[PBEsol] TiNiSi2 (P4/mmm), neutral nickel monovacancy, vs. pure elements, 32 atoms/cell: defect formation enthalpy ΔHf = 1.1 eV
[r²SCAN+D3(BJ)-ATM] C54 titanium digermanide, neutral titanium monovacancy, 36-site supercell, μ_Ge at the Ge-rich limit (remark: doubtful: it includes the strain energy of another functional's geometry): defect formation enthalpy ΔHf = 2.1 eV
[r²SCAN] PtNi3Al4 (P4/mmm), neutral aluminum monovacancy (13-fold site), vs. pure elements, 32 atoms/cell: defect formation enthalpy ΔHf = 1.9 eV
[PET-OMat-S (machine-learned potential)] CoNiSi4 (R-3m), neutral cobalt on the silicon site (4-fold site), vs. pure elements, 24 atoms/cell: defect formation enthalpy ΔHf = 0.9 eV
[r²SCAN] Al5PAs2Sb2 (Cm), neutral aluminum monovacancy (next to 1 As, 1 P and 2 Sb), vs. pure elements, 30 atoms/cell (remark: doubtful: it includes the strain energy of another functional's geometry): defect formation enthalpy ΔHf = 3.6 eV
[PBEsol] InAlAs2 (Ima2), neutral aluminum on the arsenic site (next to 1 Al and 3 In), vs. pure elements, 32 atoms/cell (remark: doubtful: it includes the strain energy of another functional's geometry): defect formation enthalpy ΔHf = 2.5 eV
[MS2] AlGaN2 (P3m1), neutral aluminum on the gallium site (site 2 of 2), vs. pure elements, 32 atoms/cell (remark: doubtful: it includes the strain energy of another functional's geometry): defect formation enthalpy ΔHf = -2.2 eV
[LDA] Sr2CaF6 (P-3m1), neutral strontium on the calcium site, vs. pure elements, 36 atoms/cell: defect formation enthalpy ΔHf = 0.0 eV
[PBEsol+D3(BJ)] MgZnGe2O6 (R3), neutral germanium monovacancy (site 1 of 2), vs. pure elements, 40 atoms/cell (remark: doubtful: it includes the strain energy of another functional's geometry): defect formation enthalpy ΔHf = 10.8 eV
[r²SCAN+D3(BJ)-ATM] cesium iodate (CsIO3) (R3m), neutral oxygen monovacancy, vs. pure elements, 35 atoms/cell (remark: doubtful: it includes the strain energy of another functional's geometry): defect formation enthalpy ΔHf = 1.9 eV
[r²SCAN] Sc3GaN4 (P4/mmm), neutral nitrogen monovacancy (next to 4 Ga and 2 Sc), vs. pure elements, 32 atoms/cell: defect formation enthalpy ΔHf = 2.3 eV
[LDA] MgZn3O4 (Cm), neutral Zn vacancy (site 3 of 3), under -2.4% of biaxial strain in the (11-20) plane, 32-atom cell, from the pure elements (remark: doubtful: it includes the strain energy of another functional's geometry): defect formation enthalpy ΔHf = 6.5 eV
[LDA] SnPb2Ge3 (I-4m2), neutral Pb vacancy, 30-atom cell, from the pure elements (remark: doubtful: it includes the strain energy of another functional's geometry): defect formation enthalpy ΔHf = 1.8 eV
[r²SCAN] L10 NiFe (P4/mmm), neutral iron monovacancy, 32-site supercell, μ_Fe at the Fe-rich limit: defect formation enthalpy ΔHf = 2.0 eV
[MACE-MPA-0 (machine-learned potential)] zinc-blende aluminum arsenide (F-43m), neutral aluminum self-interstitial, 32-site supercell, μ_As at the As-rich limit: defect formation enthalpy ΔHf = 2.9 eV
[optB88-vdW] HfZr4O10 (I4/m), neutral oxygen monovacancy (next to 4 Zr), vs. pure elements, 45 atoms/cell (remark: doubtful: it includes the strain energy of another functional's geometry): defect formation enthalpy ΔHf = 6.3 eV
[r²SCAN] VNbCN (P3m1), neutral niobium monovacancy, referenced to the elemental phases, 36 atoms per supercell, biaxial ε∥ = -1.5% in (0001) (remark: doubtful: it includes the strain energy of another functional's geometry): defect formation enthalpy ΔHf = 2.8 eV
[PBE] Li2AgAlN2 (Pmn2_1), neutral hydrogen at an interstitial site, vs. pure elements, 24 atoms/cell: defect formation enthalpy ΔHf = 0.0 eV
[PBEsol] Hf2ZrTi2N5 (C2/m), neutral Hf-on-Ti antisite, 30-atom cell, from the pure elements: defect formation enthalpy ΔHf = 0.0 eV
[rev-vdW-DF2] WMoS2Te2 (P3m1), neutral Mo-on-W antisite (next to 6 Te), 36-atom cell, from the pure elements: defect formation enthalpy ΔHf = -0.6 eV
[rSCAN] Ge2SeTe (Cm), neutral selenium on the tellurium site (site 1 of 3), vs. pure elements, 36 atoms/cell (remark: doubtful: it includes the strain energy of another functional's geometry): defect formation enthalpy ΔHf = -0.3 eV
[LAK] Zr3Ti2Si3 (P6_3/mcm), neutral silicon self-interstitial, vs. pure elements, 32 atoms/cell (remark: doubtful: it includes the strain energy of another functional's geometry): defect formation enthalpy ΔHf = 1.1 eV
[optB88-vdW] InGaAl2N4 (Cm), neutral Ga interstitial, 32-atom cell, from the pure elements (remark: doubtful: it includes the strain energy of another functional's geometry): defect formation enthalpy ΔHf = 6.3 eV
[vdW-DF-C09] Li2PdH4 (I4/mmm), neutral Pd-on-Li antisite, 28-atom cell, from the pure elements (remark: doubtful: it includes the strain energy of another functional's geometry): defect formation enthalpy ΔHf = 2.2 eV